Simulation summary

crystal & symmetry & case & functional & remark & result \\
\hline
electron-induced dipolar dissociation of gaseous SbHF2 into H⁻ and SbF2⁺ & - & - & B2GP-PLYP-D3(BJ)//ωB97X-D3(BJ) & not checked against measurements & thermochemical threshold energy at 0 K 10.73 eV \\
adsorbate-free CoSi2(111) cut to expose an intact Si-Co-Si sandwich layer & - & surface Si atom (bonded to 3 Co and 3 Si, and to 2 C of the adsorbate; 0.2 Å below the adsorbate-free surface's top heavy atom; one of 3 alike) beside intact adsorbed benzene, surface coverage 0.91 nm⁻² & r2SCAN+rVV10 & - & shortest bond length Si-Co 2.13 Å; longest bond length Si-Co 2.22 Å; shortest bond length Si-Si 2.50 Å; longest bond length Si-Si 2.60 Å; bond length Si-C (to the adsorbate) 2.07 Å \\
free pair of neutral cobalt and barium atoms & - & most stable electronic state found, E = 0 for the dissociated atoms & scalar-relativistic ωB97M-V & not checked against measurements & interaction energy (0.3 Å apart) 9136.1 eV; interaction energy (0.35 Å apart) 6134.6 eV; interaction energy (0.4 Å apart) 4302.7 eV; interaction energy (0.45 Å apart) 3045.7 eV; interaction energy (0.5 Å apart) 2169.2 eV; interaction energy (0.6 Å apart) 1177.0 eV \\
1,3-butadiene adsorbed on bare Cu(111) & - & undissociated, 1.14 molecules/nm² & r2SCAN+rVV10 & this method missed its lab check & adsorption energy (negative if bound) -1.12 eV \\
gaseous CH3NHC(CH2)CHC(CH3)NCH3 & - & - & ωB97M-V//ωB97X-D3(BJ) & not checked against measurements & adiabatic ionization energy (the cation is rearranged) 6.56 eV \\
alpha-quartz SiO2 & P3221, no. 154 & Ir interstitial, μ_tot(q = +1) = 2 μB, μ_tot(q = 0) = 1 μB, q = +1 in a metastable atomic configuration & DD-r2SCAN & - & mass-weighted displacement ΔQ between the charge states (+1/0) 9.09 amu^½ Å; largest displacement of an atom between the charge states (+1/0) 0.52 Å \\
rearranged form of amorphous InGaZnO4 with OH, after replacing 5.2 OH per nm² by Br & - & reaction OH(surface) + HBr(g) → Br(surface) + H2O(g), 1.16 nm² cell & (RPA+rSE)@PBEsol//r2SCAN+rVV10 & not checked against measurements; a rebuilt layer, which a real surface needn't reach; one patch of a glass that a learned potential made & mean reaction energy (from zero up to this coverage) -0.54 eV \\
H-passivated Si(001)-(2×1) & - & reaction SiH4(g) + H* → SiH3* + H2(g) (exchange with a surface group; the molecule's Si atom gives one of its own H atoms to the leaving group, and takes the surface's) at a surface Si atom, lateral cell area of 2.36 nm² & HSE06-D3(BJ)//r2SCAN+rVV10 & not checked against measurements & activation barrier (from the adsorbed state) 2.47 eV; transition-state energy (relative to the separated reactants) 2.17 eV; reverse barrier (from the adsorbed products) 2.50 eV; overall barrier (largest rise from any state to a later one, desorption included) 2.47 eV \\